Computed values

At the GFN1-xTB (tight binding) level, ordered AlP0.5As0.5 in P-4m2, #115 ((001)-plane biaxial strain: -1%) shows an elastic strain energy of 1.296 meV per atom and an average in-plane normal stress (+ tensile, − compressive) of -0.984 GPa.